DFT results

With r2SCAN, we obtain for Ni₇Fe₆Cu (space group P4/mmm) (at 1.5 gigapascals) a net spin moment of 1.54 μB/atom.